DFT results

PBEsol predicts that Sr2Au2Zn3Si3 (C2) (remark: doubtful: the cell and its end members may not have kept one structure) has an energy of mixing from SrAuZn3 and SrAuSi3 in the I4mm structure of 12.34 meV/atom.